DFT results

[HSEsol+SOC] Lu2TeS (space group R3m): volume = 22 Å³/atom
[HSE06] indium scandium oxide In3ScO6 (space group No. 148), +3.6% shear strain between [11-20] and [0001]: calculated band gap = 3.4 eV
[HSE06] rubidium barium cadmium sulfide Rb2BaCd2S4 (space group No. 12), on the lattice of Cs2BaCd2S4: mean distance to the nearest neighbour = 2.817 Å, mean distance from the Rb site to its 14 nearest neighbours = 3.946 Å
[PBEsol] MgZn3STe3 (space group No. 38), +2% uniaxial strain along [100]: mean electron effective mass = 0.10 m_e